Calculations on cubic CdSe (cadmium selenide) in F-43m, #216 (under uniaxial tension along [100], all other stress components relaxed) with r²SCAN yield a lateral strain in the [010] direction at 1% elongation of -0.4 %, a lateral strain in the [010] direction at 2.5% elongation of -1.1 %, a lateral strain in the [010] direction at 5% elongation of -2.1 %, a lateral strain in the [010] direction at 7.5% elongation of -3.0 %, a lateral strain in the [010] direction at 10% elongation of -4.0 % and a lateral strain in the [010] direction at 12.5% elongation of -4.9 %.
With r²SCAN, we obtain for cubic BAs (boron arsenide) in F-43m, #216 (uniaxial tension along [100] superimposed on a constant hydrostatic pressure of 4 GPa, other stress components relaxed, stress and strain relative to the hydrostatic state) a transverse strain perpendicular to the loading direction and to [010] at 15% tensile strain of -1.7 %, a transverse strain perpendicular to the loading direction and to [010] at 17.5% tensile strain of -1.8 %, a transverse strain perpendicular to the loading direction and to [010] at 20% tensile strain of -1.8 %, a transverse strain perpendicular to the loading direction and to [010] at 22.5% tensile strain of -1.8 %, a transverse strain perpendicular to the loading direction and to [010] at 25% tensile strain of -1.7 % and a transverse strain perpendicular to the loading direction and to [010] at 27.5% tensile strain of -1.7 %.